DFT results

Task: estimate the rev-vdW-DF2 result for the reaction NHN* → NH* + N* on Ru(10-15).
Answer: N-N distance in the transition state (breaking bond) 1.78 Å, magnitude of the transition state's imaginary frequency (rigid slab) 511 cm-1, net Bader charge on the adsorbate in the transition state -1.14 e and zero-point correction to the forward barrier -0.06 eV

Q: What does rev-vdW-DF2 give for the reaction NH2N* → NH2* + N* on Mo(111)?
A: The N-N distance in the transition state (breaking bond) is 1.80 Å, the magnitude of the transition state's imaginary frequency (rigid slab) is 456 cm-1, the net Bader charge on the adsorbate in the transition state is -1.18 e and the zero-point correction to the forward barrier is -0.08 eV.

Task: estimate the rev-vdW-DF2 result for N2(ads) → 2 N(ads) on mixed-terminated (Co/Si) CoSi2(110) (remark: a much lower path may exist).
Answer: N-N distance in the transition state (breaking bond) 1.85 Å, magnitude of the transition state's imaginary frequency (rigid slab) 371 cm-1, net Bader charge on the adsorbate in the transition state -2.66 e and zero-point correction to the forward barrier -0.06 eV

Task: estimate the rev-vdW-DF2 result for NH2NH(a) → NH2(a) + NH(a) on the iridium (111) surface.
Answer: N-N distance in the transition state (breaking bond) 2.04 Å, magnitude of the transition state's imaginary frequency (rigid slab) 344 cm-1, net Bader charge on the adsorbate in the transition state -0.43 e and zero-point correction to the forward barrier -0.14 eV